DFT results

formula, space group, method, result
Ba₆Ir₅O₁₆, Cmce, DFT (r2SCAN), μ_0M_s 0.029 T; spin polarization P at the Fermi energy -66 %
Ca2Sc2Bi2S, I4/mmm, r²SCAN+rVV10, calculated band gap in the presence of spin-orbit coupling 0.00 eV
Ba₂CuGa, P2₁/m, DFT (r2SCAN), interband ε_2 at 0.5 eV 47; interband ε_2 at 0.75 eV 30; interband ε_2 at 1 eV 19; interband ε_2 at 1.25 eV 16; interband ε_2 at 1.5 eV 17; interband ε_2 at 2 eV 16
K₃Ce₂TmS₆, C2/m, r²SCAN+rVV10, formation energy -2.16 eV/atom